Computed values

[r2SCAN] W substituting for Al at the Σ5 (210)[001] symmetric tilt grain boundary in CsCl-type RuAl, substituting on the most compressed Al site, one solute atom per 1.19 nm² (remark: not checked against measurements): segregation energy E_seg (zero: solute substituting in bulk RuAl, negative: bound) = 1.40 eV
[r2SCAN+rVV10//rev-vdW-DF2] Mo(NH3)I3 adsorbed on Mo/N-terminated β-Mo2N(001) (remark: the same calculation in rev-vdW-DF2 missed its lab check; may include the slab's own magnetism; close to its periodic image, so may depend on the cell's size; some starts fell apart, so it may be short-lived): reaction energy to form it from solid molybdenum and gaseous HI, NH₃ and H₂ = -6.67 eV
[PBEsol on r2SCAN+rVV10 geometries] perovskite SrHfO3 with 1 Bi for Sr and 1 Li for Sr in 8 formula units, lowest arrangement found, stress-free, space group Pm, pseudocubic axes a ≤ b ≤ c (remark: this method missed its lab check): electronic contribution to the permittivity along a = 4.60, b-axis optical permittivity = 4.55, ε_∞ (E ∥ c) = 4.58
[HSE06 ΔSCF on r2SCAN+rVV10 geometries] clean α-Al₂O₃(0001), Ta atom (bonded to 5 N) of intact adsorbed Ta(NMe2)5, areal coverage of 0.73 per square nanometer (remark: its lab check passed, but had no case like this; partly dissociated, with a bond stretched by over 18%; its calibration, in a metal, may not carry over; at best metastable, as a reacted form is lower; less sure for a transition metal in a compound): E_B(Ta 4f7/2) (adsorbate-free surface E_vac = 0, calibrated to one experimental line) = 30.75 eV
[r2SCAN+rVV10] TiN(111), with a full layer of NH in the places of the next N, Ru atom (bonded to 4 O) of intact adsorbed RuO4, coverage 1.08 per nm² (remark: an idealized termination; a bond of the surface opens): Ru-O bond length (min) = 1.68 Å, length of the longest ruthenium–oxygen bond = 1.87 Å, height above the topmost non-hydrogen atom of the adsorbate-free surface = 3.5 Å
[r2SCAN] monoclinic hafnium oxide, complex formed by a substitutional carbon impurity at the oxygen site and a substitutional lanthanum impurity at the hafnium site, O site with 3 Hf ligands, mean bond length 2.08 Å, net spin moment 2 μB when the charge is +1 and 1 μB when it is 0, metastable geometry at charge 0 (remark: it has rearranged away from the named sites; one charge is never the lowest (negative U); the host also self-traps holes; such energies were too low in their lab check): E_em^vert (h⁺ capture, initial q = 0) = 1.15 eV, vertical excitation energy from the VBM to the defect level, initial charge state +1 = 3.32 eV
[rev-vdW-DF2] hydroxylated (101) face of α-cristobalite SiO₂ with 4.9 OH nm⁻² present as single silanols, band of the O-H stretch of hydrogen-bonded OH bonded to Si (one mode per cell) at the reacting site after the step O-HfBr3* + NH3 → O-HfBr2(NH2)* + HBr (earlier: HfBr4 binds at O-H and loses Br as HBr), slab model with a cell area of 1.6 nm² (remark: the product may have lower forms): average length of the stretching bonds = 1.008 Å
[RPBE] Ga (isolated adatom) on TaN (cubic phase, bare (100) surface, distorted) (remark: the same calculation in r2SCAN+rVV10 missed its lab check on metal adatoms; a soft, vacancy-free slab, unlike the real crystal): energy of adsorption from the free atom (negative for stable adsorption) = -1.993 eV
[transition-state theory on rev-vdW-DF2//r2SCAN+rVV10] H-covered AlN(0001), reaction N2H4(g) + H* → N2H3* + H2(g) (exchange with a surface group; the molecule's H atom bonds to the surface group's H atom, and the rest of the molecule stays on the surface) at a surface Al atom, H on three of every four top atoms, 1.00 nm² cell (remark: not checked against measurements): log10 k for the surface reaction of the adsorbed reactant (k in s⁻¹, 1100 °C) = 11.6, log10 k for the surface reaction of the adsorbed reactant (k in s⁻¹, 1350 °C) = 11.8, log10 k for the surface reaction of the adsorbed reactant (k in s⁻¹, 1600 °C) = 12.0
[r2SCAN] Ta (space group Im-3m), interstitial Br, most stable site, Br next to 6 Ta (remark: rough, from a coarse k-mesh): relaxation volume ΔV_rel = 25.9 Å^3
[HSE06 ΔSCF on r2SCAN geometries] In-Ga-Zn oxide (amorphous, 1:2:1 metal atomic ratio), O atom (neighbours Ga at 1.85 Å (which has 4 O), Zn at 1.92 Å (4 O), In at 2.06 Å (4 O); 3.03 Å from the defect) at an O vacancy (charge 0; the missing O was bonded to 1 In, 1 Ga and 1 Zn; nearest metals Ga at 1.7 Å, Zn at 1.7 Å, In at 2.9 Å, Ga at 3.1 Å and Ga at 3.2 Å) (remark: not checked against measurements; a learned potential made the glass; includes a lasting rearrangement of the glass): O 1s XPS binding energy shift vs. the mean over O atoms in the defect-free film = 0.67 eV
[r2SCAN] SiC (silicon carbide) (space group F-43m), substitutional P on the C site at the Si-core 30° Shockley partial, Burgers vector 1/6⟨112⟩, line along ⟨110⟩, glide plane (111), core structure: glide set, with its core atoms paired along the line, one defect per 12.3 Å of line (remark: this method missed its lab check in Si): dislocation binding energy of the defect with charge +1, positive if attractive = 0.98 eV
[PBEsol ΔSCF on HSE06 geometries] Hf0.5Zr0.5O2/SiO2 on Si(001), O atom (bonded to 3 Si at 1.77 to 1.82 Å; 4.4 Å from the defect's centre; at the Si/SiO2 interface at the channel's lower face) at an O vacancy (charge +2; 2.3 Å into the amorphous SiO2 from the SiO2/Hf0.5Zr0.5O2 interface nearest the channel's lower face) in a stack (remark: atoms' shifts narrowly missed their lab check; one small model of the interface; includes a wider rearrangement of the stack; atoms move off their sites): O 1s core-level shift relative to the same atom in the defect-free structure = 1.90 eV, O 1s core-level shift in the initial-state approximation, with respect to the same atom in the absence of the defect = 2.04 eV, final-state term of ΔE_B(O 1s) relative to the same atom in the defect-free model = -0.14 eV
[r2SCAN] rock-salt magnesium oxide, beryllium hopping between interstitial positions, path: the lowest for long-range travel, charge +2 (remark: not checked against measurements): migration energy barrier = 2.28 eV, migration volume ΔV_m = ∂E_m/∂P = 4.8 Å^3, dE_m/dε for in-plane biaxial strain, (001) plane (ε > 0 in tension, min. over orientations) = -255 meV/%, strain derivative of the migration barrier for biaxial strain in the (001) plane (tensile positive), maximum over orientations = 23 meV/%, (∂E_m/∂ε)_min over orientations, uniaxial stress along [110], tension positive = -195 meV/%, (∂E_m/∂ε)_max over orientations, uniaxial stress along [110], tension positive = 11 meV/%
[r2SCAN+rVV10 with HSE06 band edges + a hydrogenic model with r2SCAN's band mass] alpha-molybdenum ditelluride, lithium interstitial, under the most favourable growth conditions for the dopant, Δμ_Li = -1.59 eV relative to the elemental phase (remark: a lower state may be missing; not checked against measurements): formation energy at the VBM for charge state 0 = 1.46 eV
[one-shot HSE06 on r2SCAN+rVV10 orbitals and geometries] unsupported (010) nanosheet comprising 6 cationic layers of orthorhombic Pca21-ZrO₂, polar axis along c, 2 HF adsorbed on each surface per 27 Å² cell (remark: not checked against measurements; sensitive to the arrangement of H; the k-mesh can miss a band edge): electron affinity from the bulk CBM, averaged over both surfaces = 3.05 eV
[rev-vdW-DF2] reaction Mo(C6H6)2* + O* → Mo(C6H6)* + cyclo[CH(O)CHCHCHCHCH]* on Mo(321) (remark: this method missed its lab check; an adsorbate's ring lies on the surface, and has nearly left its metal; the barrier may be far too high, as the path may not begin at the reactant's lowest pose; only an estimate, as no saddle converged): E_act vs. separately adsorbed reactants = 2.51 eV
[RPBE on r2SCAN+rVV10 geometries] shorted thin-film capacitor of wurtzite-structured Al₀.₆₇Sc₀.₃₃N(0001) with Si-terminated NiSi₂(111) as top and bottom electrodes, 8 cation planes thick, ordered alloy with zigzag chains of the rarer cation, fluorite-type NiSi2 strained to fit the film, abrupt single-domain model, polarized from bottom to top, with one N vacancy in the outermost layer at the top interface, one per 83 Å², neutral cell (remark: not checked against measurements; includes a slide or shear of the stack): ΔE_vac (ref. N₂, 0 K, uncorrected) = 3.06 eV
[DD-PBE0] substitutional F at the O site in low-density amorphous InGaZnO₄ (ρ = 5.24 g/cm³), in place of an O atom that had two Ga neighbors at 1.81 and 1.86 Å and one Zn neighbor at 2.00 Å (remark: a learned potential made the glass; not checked against measurements; one site in one model): Fermi level, counted upwards from the conduction band minimum, at which the ion takes two electrons and parts into a neutral O vacancy and a distant ion (charge +1) = -0.04 eV
[HSE06] C (space group Fd-3m), B on C's site next to B on C's site, charge -1, spin 1/2, about D3d symmetry, nucleus: C with 4 C at 1.53 to 1.55 Å, 2.44 Å from the atom with the most spin, mean of 6 alike: principal ¹³C hyperfine coupling constant of smallest magnitude = 14.9 MHz, ¹³C hyperfine principal value A_2 (intermediate in magnitude) = 15.0 MHz, ¹³C hyperfine principal value A_zz (largest in magnitude) = 26.6 MHz, part of the ¹³C hyperfine constant a_iso due to core-electron spin polarization = -3.71 MHz
[LAK on r2SCAN geometries] Ca-doped InAs (F-43m, 5.6×10²⁰ cm⁻³, 3.12% of In sites substituted), periodic impurity array (q = 0), undoped r2SCAN+rVV10 latt. params., w/o SOC (remark: the same calculation in HSE06 missed its lab check): calculated band gap change of the undoped host at the same hole concentration in a jellium background = 0.005 eV, optical band gap widening (undoped host, same hole concentration, jellium background) = 0.357 eV, optical mass m_opt with the acceptors replaced by host atoms and jellium at the same hole count = 0.492 m₀, unscreened plasma energy E_p of the host crystal with the same hole density compensated by jellium instead of dopant ions = 1.25 eV
[r2SCAN] In-Ga-Zn oxide (amorphous, 2:3:1 metal atomic ratio), Ga atom (bonded to 4 O; 2.30 Å from the defect) at interstitial H (charge -1; as a hydroxyl; nearest metals Ga at 2.3 Å, In at 2.8 Å, In at 2.8 Å, In at 2.9 Å and Ga at 2.9 Å) (remark: not checked against measurements; a learned potential made the glass; metals trap two of the electrons, and in HSE06 such forms are almost never as stable as charge +1; includes a lasting rearrangement of the glass; without the cell's charged background, about 0.2 eV higher per unit of positive charge; with the core hole its sign may differ): initial-state gallium 1s core-electron binding energy minus its mean value in the film without defects = -0.03 eV, Ga 1s binding energy shift without final-state effects, relative to the same atom in the absence of the defect = 0.10 eV
[transition-state theory on PBEsol with r2SCAN+rVV10's prefactor] Sb_1 on Mg(0001) (remark: the same calculation in r2SCAN+rVV10 missed its lab check on barriers): surface-diffusion hop rate per path, lowest-barrier direction, 25 °C = 1.8e+10 s⁻¹, surface-diffusion hop rate per path, lowest-barrier direction, 100 °C = 4.6e+10 s⁻¹
[r2SCAN+rVV10] Cr on free-standing pristine graphene under +2% biaxial strain (tensile), as adsorbed (remark: this method missed its lab check): vertical distance from the sheet midplane = 2.30 Å
[RPBE on r2SCAN geometries] Zr (zirconium) (space group P6₃/mmc), palladium hopping between interstitial positions (remark: the same calculation in r2SCAN missed its lab check): maximum saddle-point energy along the path, referenced to the guest atom on a substitutional site = 1.63 eV
[PBEsol] bare Ru(0001), band of the bend of CH bonded to two C and Ru (mixed with the C-C stretch of CH bonded to two C and Ru; the highest in wavenumber of 6 such; 2 modes per cell) at the reacting site before the step C5H5* + H* → CpH (earlier: CpH dissociates at a bond to H), 1.0 nm² cell (remark: such values missed their lab check in r2SCAN+rVV10): harmonic vibrational frequency (intensity-weighted average) = 1321 cm-1
[ωB97M-V/SMD//B3LYP-D4 with no outer waters] aqueous [La(C2H3O2)2(H2O)5]⁺, distorted capped square antiprismatic, singlet, ligand bound by 4 carboxyl O; ligand, in any protonation state: acetate: E(HOMO) = -10.272 eV, LUMO level (possibly a diffuse orbital) = 0.384 eV, implicit solvation energy = -377.7 kJ/mol, dipole moment (origin at the center of mass) = 2.78 D
[rev-vdW-DF2] CH₃CH₂I adsorbed on the (111) face of rhodium after preadsorption of 1.9 C5H4CH3 groups per nm², periodic surface cell of 1.57 square nanometres (remark: this method missed its lab check on clean surfaces): adsorption energy, with more negative values meaning stronger binding = -1.15 eV
[HSE06 on r2SCAN geometries] In-Ga-Zn oxide (amorphous, 5:1:6 metal atomic ratio), Zn atom (bonded to 4 O; 3.15 Å from the defect) at an O vacancy holding one H (charge -1; as H on metal; the missing O was bonded to 2 In and 2 Zn; nearest metals Zn at 1.8 Å, In at 1.9 Å, In at 1.9 Å, Zn at 2.5 Å and Zn at 3.1 Å) (remark: such values missed their lab check; a learned potential made the glass; the structure isn't a minimum in HSE06; metals trap two of the electrons, and in HSE06 such forms are almost never as stable as charge +1): ⁶⁷Zn quadrupolar coupling constant C_Q = -17.2 MHz
[rev-vdW-DF2] adsorbate-free Re(0001) surface, ordered monolayer of the carboxylic acid C7H6O2 (R-COOH → RCOO* + ½ H2, R = phenyl), packing density 5.08 molecules/nm², 2 per supercell (remark: this kind of calculation missed its lab check): d_SAM (top uncoated-surface atom to top adsorbate atom, excl. H) = 7.0 Å
[r2SCAN] amorphous In-Zn mixed oxide with a molar In-to-Zn ratio of 2:1, In atom (bonded to 5 O; to 6 O without the defect; 3.92 Å from the defect) at an O vacancy holding one H (charge +1; as H on metal; the missing O was bonded to 3 In and 1 Zn; nearest metals In at 1.9 Å, In at 2.3 Å, In at 2.3 Å, Zn at 2.7 Å and In at 3.3 Å) (remark: not checked against measurements; a learned potential made the glass; without the cell's charged background, about 0.2 eV higher per unit of positive charge; with the core hole its sign may differ): initial-state indium 1s core-electron binding energy minus its mean value in the film without defects = 0.08 eV, In 1s binding energy shift without final-state effects, relative to the same atom in the absence of the defect = 0.01 eV
[r2SCAN+rVV10] Zr/Ir(111) (single adatom, B step, triangular microfacet) (remark: this method missed its lab check on metal adatoms; the program warned about an electronic state): adsorption energy at the step foot, relative to the free atom (negative = bound) = -8.776 eV